DFT results

ilmenite-type NiTiO₃, Al dopant on a Ti site (Al_Ti), site fraction 1/8 by r2SCAN+rVV10 (remark: not the ground state) => substitution energy 2.42 eV
ramsdellite TiO₂ [Pnma, #62], Re dopant on a Ti site (Re_Ti), site fraction 1/8 by MACE-MPA-0+D3(BJ) (machine-learned potential) => substitution energy 5.97 eV
Ag2HgSnS2Se2 [C2], Br substituting for S, 1 in 8 by MS0 (remark: doubtful: it includes the strain energy of another functional's geometry) => substitution energy 0.17 eV
hP12-WB₂, Mn dopant on a W site (Mn_W), site fraction 1/16 by r2SCAN+rVV10 => substitution energy 0.68 eV
Mg₆GaAl [P4/mmm, #123], Pb dopant on an Al site (Pb_Al), site fraction 1/4 by HSE06 => substitution energy -0.36 eV
antiperovskite Ba₃SnO [Pm3̄m, #221], N dopant on an O site (N_O), site fraction 1/8 by r²SCAN (remark: doubtful) => substitution energy 4.06 eV
Rh₃AuZn₄ [Pmmm, #47], Cd dopant on an Au site (Cd_Au), site fraction 1/4 by r2SCAN+rVV10 => substitution energy 0.49 eV
Mg₆CdZnO₈ [Cmmm, #65], Sb dopant on a Mg site (Sb_Mg) (site 2 of 2), site fraction 1/12 by PET-OMat-S (machine-learned potential) => substitution energy 6.54 eV
GaAlAs2 [P1], Ge substituting for As (site 1 of 6), 1 in 12 by LDA (remark: doubtful: it includes the strain energy of another functional's geometry) => substitution energy 1.53 eV
LiCu2Si [Fm-3m], Cd substituting for Cu, 1 in 16 by HSE06 (remark: doubtful) => substitution energy 1.05 eV
D022 VAl3 [I4/mmm], Hf substituting for Al (site 2 of 2), 1 in 27 by optB88-vdW (remark: doubtful: it includes the strain energy of another functional's geometry) => substitution energy 1.38 eV
SrPdIn4 [P21/m], Au substituting for Pd, 1 in 4 by SevenNet-l3i5 (machine-learned potential) => substitution energy 0.44 eV
CaLaPdCu [F4̄3m, #216], Sr dopant on a La site (Sr_La), site fraction 1/8 by HSE06 (remark: doubtful) => substitution energy 0.56 eV
Sr2CuSi [R3m], Na substituting for Sr (site 2 of 2), 1 in 26 by HSE06 => substitution energy 0.91 eV
LaFeAl4 [Pmma], Zn substituting for Al (next to 6 Al, 2 Fe and 4 La), 1 in 16 by optPBE-vdW (remark: doubtful: it includes the strain energy of another functional's geometry) => substitution energy 0.55 eV
Y₂Pt₃CuGe₄ [C222, #21], Ni dopant on a Pt site (Ni_Pt) (4-fold site), site fraction 1/9 by BEEF-vdW (remark: doubtful: it relaxed to a cell whose proportions differ from the given one's by over 8%) => substitution energy 0.48 eV